| Compound | System | Functional | Remark | Result |
|---|---|---|---|---|
| OH-terminated α-cristobalite SiO2(101), 4.9 single SiOH/nm² | reaction O-H* + V(NMe2)4 → O-V(NMe2)3* + HNMe2 (first ligand exchange), 1.63 nm² cell | transition-state theory on ωB97M-V//r²SCAN+rVV10 | r2SCAN+rVV10 missed its lab check on barriers; a lower path may exist | common logarithm of the rate constant in s⁻¹ for the adsorbed reactant to cross the barrier at 100 °C 11.6; common logarithm of the rate constant in s⁻¹ for the adsorbed reactant to cross the barrier at 200 °C 11.8; common logarithm of the rate constant in s⁻¹ for the adsorbed reactant to cross the barrier at 300 °C 11.8; common logarithm of the rate constant in s⁻¹ for the adsorbed reactant to cross the barrier at 400 °C 11.9 |
| β-Si3N4(0001) with 6.0 NH2 and 6.0 NH per nm² | reaction N-H* + N-Ta(NH2)4* → (N)2Ta(NH2)3* + NH3 (condensation; following N-H* + TaCl5 → N-TaCl4* + HCl and then N-TaCl4* + NH3 → N-TaCl3(NH2)* + HCl and then N-TaCl3(NH2)* + NH3 → N-TaCl2(NH2)2* + HCl and then N-TaCl2(NH2)2* + NH3 → N-TaCl(NH2)3* + HCl and then N-TaCl(NH2)3* + NH3 → N-Ta(NH2)4* + HCl; the grafted Ta is bonded to one NH of the surface), 1.50 nm² cell | transition-state theory on RPBE//r²SCAN+rVV10 | not checked against measurements; may be largely strain | common logarithm of the barrier-crossing rate coefficient in s⁻¹ at 100 °C -8.9; common logarithm of the barrier-crossing rate coefficient in s⁻¹ at 200 °C -4.7; common logarithm of the barrier-crossing rate coefficient in s⁻¹ at 300 °C -2.0; common logarithm of the barrier-crossing rate coefficient in s⁻¹ at 400 °C -0.1 |
| (001)-(2×1) surface of Si, clean away from the reaction site | reaction SiHCl2* → SiHCl* + Cl* (decomposition of an adsorbed fragment; the group's Cl moves to a surface Si atom that is three or more bonds from its site, and its Si atom bonds to a surface Si atom that is two bonds from its site) at the two atoms of one dimer (Si-SiHCl2 and Si-H), 2.36 nm² cell | transition-state theory on HSE06-D3(BJ)//r²SCAN+rVV10 | r2SCAN+rVV10 missed its lab check on barriers; a state with two lone dangling bonds may have a lower, spin-polarized form; the reference surface relaxed to a lower form | base-10 logarithm of the barrier-crossing rate constant in s⁻¹ at 400 °C 7.8; base-10 logarithm of the barrier-crossing rate constant in s⁻¹ at 600 °C 8.8; base-10 logarithm of the barrier-crossing rate constant in s⁻¹ at 800 °C 9.5; base-10 logarithm of the barrier-crossing rate constant in s⁻¹ at 1000 °C 9.9 |
| clean Ge(001)-(2×1) | reaction PH2C(CH3)3(g) → PHC(CH3)3* + H* (dissociative adsorption) at neighbouring atoms of two dimers in one row (bare Ge and bare Ge), 2.56 nm² cell | transition-state theory on HSE06-D3(BJ)//r²SCAN+rVV10 | r2SCAN+rVV10 missed its lab check on barriers | common logarithm of the rate constant in s⁻¹ for the adsorbed reactant to cross the barrier at 300 °C 5.3; common logarithm of the rate constant in s⁻¹ for the adsorbed reactant to cross the barrier at 400 °C 6.5; common logarithm of the rate constant in s⁻¹ for the adsorbed reactant to cross the barrier at 500 °C 7.3 |
| (0001)-oriented α-Al2O3 with a hydroxylated surface, 15.3 bridge-bonded OH per nm² | reaction O-H* + NiCp2 → O-Ni(C5H5)* + CpH (first ligand exchange), 1.37 nm² cell | transition-state theory on r²SCAN+rVV10 | this method missed its lab check on barriers | common logarithm of the rate constant in s⁻¹ for the adsorbed reactant to cross the barrier at 100 °C -12.8; common logarithm of the rate constant in s⁻¹ for the adsorbed reactant to cross the barrier at 200 °C -7.3; common logarithm of the rate constant in s⁻¹ for the adsorbed reactant to cross the barrier at 300 °C -3.8; common logarithm of the rate constant in s⁻¹ for the adsorbed reactant to cross the barrier at 400 °C -1.2 |